Na4Mn4PAs3 (Pmm2), spins alternating (100) planes
functional: DFT-PBEsol
volume: 18 Å^3/atom

Pt₂Cu₃Al₅ (P4/mmm, tetragonal)
functional: DFT (LDA)
calculated band gap: 0.0 eV

In5AlN6 (P-4m2), +2.25% biaxial strain in the (001) plane
functional: DFT (r2SCAN)
volume: 15 Å^3/atom

PbZrO3 (P4mm)
functional: DFT-PBE
calculated density: 7.683 g/cm3
average nearest-neighbor distance ⟨d_NN⟩: 2.147 Å
lattice parameter along the a axis: 4.161 Å
c: 4.323 Å
shortest distance between lead and a neighbouring atom: 2.573 Å
experimental value: PbZrO3 (Pbam): density 8.3 g/cm³

Th₂BiPTe₂ (P4̄m2, tetragonal)
functional: SevenNet-0 (machine-learned potential)
remark: without LO-TO splitting
top zone-centre optical mode: 187 cm^-1

SnSSe, isolated sheet
functional: HSEsol
calculated band gap: 0.8 eV

Bi₂Sb₂P₃I₃ (Cm, monoclinic), (001) biaxial strain, ε = -1%
functional: PBE+D3(BJ)
volume: 30 Å^3/atom

pyrite-type MgTe₂ (Pa3̄, cubic), (111) biaxial strain, ε = +3%
functional: DFT-PBEsol
strain energy per atom: 11.76 meV/atom
mean in-plane normal stress in the tension-positive convention: 2.107 GPa